tetragonal Bi$_2$LaPd(101) surface in #129, 8.4 Å thick film / DFT-r2SCAN / density of states within about 0.2 eV of the Fermi level: 0.623 states/eV per atom
tetragonal AsCu$_2$NiS$_4$(100) surface in #121, 13.0 Å thick film / DFT-HSE06 / density of states within about 0.2 eV of the Fermi level: 0.210 states/eV per atom